Computed values

B3LYP-D4/C-PCM predicts that the aqueous oxidation of the Si-Si bond of Si(OH)3-SiH2CH3 (a cluster model of carbon-doped silicon) by peracetic acid (3 further explicit waters, etchant at 1 mol/L, multistep oxidation) (remark: this method missed its lab check) has a Gibbs free energy rise ΔG (25 °C, between the two barrier-defining points of ωB97M-V) of 56.9 kJ mol⁻¹.
optB88-vdW//rev-vdW-DF2 predicts that the reaction 8/3 MoSi2(s) + Mo(C6H6)2(g) → 11/3 MoC(s) + 16/3 SiC(s) + 3 CH4(g) (remark: this method missed its lab check, putting depositions too far uphill) has a ΔE_elec of reaction of -6.71 eV, a reaction free energy at 200 °C with each gas at 1 bar of -8.01 eV, a reaction free energy at 300 °C with each gas at 1 bar of -8.20 eV and a reaction free energy at 400 °C with each gas at 1 bar of -8.39 eV.